{"compound": "cadmium selenide", "space_group": "P6_3/mmc, no. 194", "system": "(11-20) slab, 6.1 Å thick layer", "method": "PBE", "mean distance to the closest neighbouring atom [Å]": 2.563, "distance between the top and bottom atomic planes of the slab [Å]": 4.839, "minimum nearest-neighbour distance [Å]": 2.551}
{"compound": "InSn", "space_group": "P4/mmm, no. 123", "system": "(110) slab, 11.7 Å thick layer", "method": "r2SCAN", "work function Φ [eV]": 4.16}
{"compound": "InGaNAs", "space_group": "P3m1, no. 156", "system": "(11-20) slab, 3.7 Å thick layer", "method": "PBEsol", "CBM depth below vacuum [eV]": 3.61}
{"compound": "C49 hafnium disilicide", "space_group": "Cmcm, no. 63", "system": "(001) slab, 7.3 Å thick layer", "method": "PBE", "remark": "doubtful: it includes the strain energy of another functional's geometry", "E_surf [J/m²]": 1.49}
{"compound": "CrB-type SrSi", "space_group": "Cmcm", "system": "(100) surface, 7.2 Å film", "method": "PBE", "E_surf [J/m²]": 0.91}
{"compound": "TaWMoP3", "space_group": "P3m1, no. 156", "system": "neutral tungsten-on-tantalum antisite defect (W_Ta), 24-atom simulation cell", "method": "r2SCAN", "mean radial displacement of the defect's first coordination shell (positive outward) [Å]": -0.028, "maximum host-atom displacement [Å]": 0.030}
{"compound": "TaNbC", "space_group": "P3m1, no. 156", "system": "(11-20) slab, 7.8 Å thick layer", "method": "rev-vdW-DF2", "remark": "doubtful: it includes the strain energy of another functional's geometry", "E_surf [J/m²]": 3.58}
{"compound": "HfZrCN", "space_group": "R3m, no. 160", "system": "(11-20) slab, 8.1 Å thick layer", "method": "PBEsol", "E_surf [J/m²]": 3.32}
{"compound": "PbSn3O8", "space_group": "Cmmm, no. 65", "system": "neutral oxygen vacancy (V_O) (site 1 of 3), 24-atom host supercell, chemical potentials taken from the elemental phases", "method": "PBEsol", "formation enthalpy [eV]": 2.76}
{"compound": "TaW3Se8", "space_group": "Pmm2, no. 25", "system": "neutral selenium vacancy (V_Se) (site 3 of 4), 24-atom simulation cell", "method": "PBE+D3(BJ)", "mean radial displacement of the defect's first coordination shell (positive outward) [Å]": -0.131, "maximum host-atom displacement [Å]": 0.161}
{"compound": "TaNbBr5Cl3", "space_group": "P1, no. 1", "method": "PBE+D3(BJ)", "average bond length from Ta to its 6 closest atoms [Å]": 2.493}
{"compound": "O3-NaTiO2", "space_group": "R-3m", "method": "LAK", "remark": "doubtful", "DOS spin polarization near EF [%]": 81.99, "maximum site-projected spin moment [Bohr magnetons]": 0.868}
{"compound": "BaPb2Ti3O9", "space_group": "P3m1, no. 156", "method": "PBE", "formation energy from the elements [eV/atom]": -2.58}
{"compound": "HgSnN2", "space_group": "P3m1", "system": "(11-20) surface, 7.1 Å film", "method": "LDA", "remark": "doubtful: it includes the strain energy of another functional's geometry", "E_surf [J/m²]": 0.97}
{"compound": "MgZnO2", "space_group": "R-3m, no. 166", "system": "neutral interstitial hydrogen atom (H_i), 28-atom host supercell, chemical potentials taken from the elemental phases", "method": "PET-OMat-S (machine-learned potential)", "formation enthalpy [eV]": 2.57}
{"compound": "Be2CdZnTe3Se", "space_group": "Cm, no. 8", "system": "(010) slab, 4.1 Å thick layer", "method": "PBEsol", "ionization energy [eV]": 5.63}
{"compound": "Ge3Si3N8", "space_group": "R3", "system": "O substituting for N (next to 3 Si), 1 in 16", "method": "PBEsol", "substitutional energy [eV]": 0.49}
{"compound": "calcium tungstate", "space_group": "I4_1/a, no. 88", "system": "(001) slab, 11.5 Å thick layer", "method": "HSE06@PBE", "theoretical E_gap [eV]": 5.78}
{"compound": "marcasite chromium diantimonide", "system": "(001) slab, 4.7 Å thick layer", "method": "PBE", "remark": "not the ground state", "work function Φ [eV]": 3.88}
{"compound": "WMo", "space_group": "Cmmm, no. 65", "system": "(010) slab, 13.5 Å thick layer", "method": "optB88-vdW", "work function Φ [eV]": 4.50}
{"compound": "Ga10P8SbAs", "space_group": "Pm", "method": "GFN1-xTB (tight binding)", "atomic volume [Å³ per atom]": 23.2}
{"compound": "In4TeSe2S", "space_group": "Pm", "system": "sheet, 1 layer", "method": "PBE0@PBE", "theoretical minimum direct band gap [eV]": 2.823}
{"compound": "YSc2N3", "space_group": "Pmmm, no. 47", "system": "carbon substituting for nitrogen (C_N) (site 2 of 4), 1 of 12 replaced", "method": "PBEsol", "remark": "doubtful: the moment doesn't fit the electron count, so bands are partly filled on this k-mesh", "net μ_spin per cell [Bohr magnetons]": 0.718, "maximum site-projected spin moment [Bohr magnetons]": 0.297}
{"compound": "HfO2", "space_group": "P-3m1", "system": "neutral O vacancy, 27-atom cell, O-rich", "method": "r2SCAN+D3(BJ)", "formation enthalpy [eV]": 7.41}